Computed values

DFT-PBEsol gives Ba2AlO3Br in P4/nmm a volume of 18.0 Å³ per atom.

DFT-PBEsol gives monoclinic Pt$_{4}$VNb$_{3}$Si$_{4}$ in Pm a volume of 14.7 Å³ per atom.

DFT-PBEsol gives SnGe4S3Te2 in R3m (+2.4% biaxial strain in the (0001) plane) a volume of 23.3 Å³ per atom.

DFT-HSE06 predicts that tetragonal CrHf$_{8}$ in I4/mmm has a volume of 21.7 Å³ per atom.